DFT results

Formula, Space group, Case, Method, Remark, Result
V-Pd compound V4Pd, "Fmmm, no. 69", "(100) surface, 7.7 Å film", HSEsol, -, density of electronic states g(E) within roughly 0.2 eV on either side of the Fermi level 0.746 states/eV per atom
Ta5W4Al, P4/mmm, "(110) surface, 4.6 Å film", HSE06, -, density of electronic states g(E) within roughly 0.2 eV on either side of the Fermi level 0.908 states/eV per atom
Sr-Rh-Ga compound SrRhGa, "P4/nmm, no. 129", "(101) surface, 3.7 Å film", PBEsol, doubtful, density of electronic states g(E) within roughly 0.2 eV on either side of the Fermi level 0.508 states/eV per atom
Hf6In5Sb, Cmmm, "(010) surface, 13.2 Å film", r²SCAN, -, density of electronic states g(E) within roughly 0.2 eV on either side of the Fermi level 0.641 states/eV per atom
Mg-Sc-Ir compound MgSc3Ir2, -, "slab model of the (110) surface, about 9 Å thick (on the ordered crystal's own axes)", r²SCAN, doubtful, density of electronic states g(E) within roughly 0.2 eV on either side of the Fermi level 0.817 states/eV per atom
yttrium cobalt telluride (Y3CoTe), "P21/m, no. 11", "(010) surface, 9.7 Å film", HSE06, -, density of electronic states g(E) within roughly 0.2 eV on either side of the Fermi level 0.565 states/eV per atom
lithium nickel oxide (Li2NiO2), -, "slab model of the (0001) surface, about 10 Å thick, with Na for the outermost Li", PBEsol, -, density of electronic states g(E) within roughly 0.2 eV on either side of the Fermi level 0.475 states/eV per atom; spin polarization near EF 60.49 %; largest single-site spin moment (m_max) 1.360 μ_B
V-Ga compound V3Ga2, "P4/mbm, no. 127", "(100) surface, 13.0 Å film", r2SCAN+SOC, -, density of electronic states g(E) within roughly 0.2 eV on either side of the Fermi level 0.742 states/eV per atom
MgYCu2, Fm-3m, "(110) surface, 11.6 Å film", rev-vdW-DF2, -, density of electronic states g(E) within roughly 0.2 eV on either side of the Fermi level 0.806 states/eV per atom
indium aluminum antimonide (In2AlSb3), "Pmmn, no. 59", "(100) surface, 10.0 Å film", r²SCAN, -, density of electronic states g(E) within roughly 0.2 eV on either side of the Fermi level 0.326 states/eV per atom
barium strontium platinum silicide (BaSrPtSi), -, "slab model of the (11-20) surface, about 11 Å thick (on the ordered crystal's own axes), with K for the outermost Ba", r²SCAN, -, density of electronic states g(E) within roughly 0.2 eV on either side of the Fermi level 0.665 states/eV per atom
Ca2Pd4InSn, P-3m1, "(10-10) surface, 7.9 Å film", PBEsol, doubtful, density of electronic states g(E) within roughly 0.2 eV on either side of the Fermi level 0.486 states/eV per atom
TiV3, P4/nmm, "(100) surface, 8.9 Å film", HSE06, -, density of electronic states g(E) within roughly 0.2 eV on either side of the Fermi level 0.802 states/eV per atom
Fe-Co-Pt-Ni compound Fe6CoPt2Ni, "P4mm, no. 99", "(110) surface, 5.8 Å film", HSE06, -, density of electronic states g(E) within roughly 0.2 eV on either side of the Fermi level 0.288 states/eV per atom; largest single-site spin moment (m_max) 3.568 μ_B
Pt-Au compound Pt5Au, "P4/mmm, no. 123", "(110) surface, 5.9 Å film", HSE06, doubtful, density of electronic states g(E) within roughly 0.2 eV on either side of the Fermi level 0.787 states/eV per atom
Hf4ZnGa, P4/mcc, "(101) surface, 6.1 Å film", HSE06, -, density of electronic states g(E) within roughly 0.2 eV on either side of the Fermi level 0.682 states/eV per atom
Pt-In compound PtIn4, "P4/nbm, no. 125", "(101) surface, 8.5 Å film", r²SCAN, -, density of electronic states g(E) within roughly 0.2 eV on either side of the Fermi level 0.475 states/eV per atom
titanium chromium nitride (Ti3CrN4), "R-3m, no. 166", "(11-20) surface, 4.5 Å film", r²SCAN, -, density of electronic states g(E) within roughly 0.2 eV on either side of the Fermi level 0.316 states/eV per atom; spin polarization near EF -5.44 %; largest single-site spin moment (m_max) 3.310 μ_B
NbWAl6, C2/m, -, AM05, -, density of electronic states g(E) within roughly 0.2 eV on either side of the Fermi level 0.432 states/eV per atom
Ti-Co-Al compound Ti2Co3Al, "Cmmm, no. 65", "(100) surface, 6.2 Å film", PBEsol, -, density of electronic states g(E) within roughly 0.2 eV on either side of the Fermi level 0.889 states/eV per atom; largest single-site spin moment (m_max) 0.000 μ_B
Ti3Nb2Ru5, P4/mmm, "(110) surface, 8.7 Å film", SOGGA, -, density of electronic states g(E) within roughly 0.2 eV on either side of the Fermi level 0.719 states/eV per atom
gold nickel antimonide (AuNiSb), "F-43m, no. 216", -, PBEsol, -, density of electronic states g(E) within roughly 0.2 eV on either side of the Fermi level 0.536 states/eV per atom; mean Fermi velocity ⟨vF⟩ 7.380 10⁵ m/s; VRH shear modulus G 21.48 GPa; Young's modulus (Voigt–Reuss–Hill average) 61.01 GPa; elastic constant C11 160.9 GPa; elastic constant C12 111.2 GPa
Mo-Co-Al compound Mo3Co3Al2, "R32, no. 155", "(10-10) surface, 4.0 Å film", r2SCAN+rVV10, -, density of electronic states g(E) within roughly 0.2 eV on either side of the Fermi level 1.098 states/eV per atom
hafnium titanium nitride (HfTi2N2), "Immm, no. 71", "(100) surface, 7.7 Å film", HSE06, -, density of electronic states g(E) within roughly 0.2 eV on either side of the Fermi level 0.551 states/eV per atom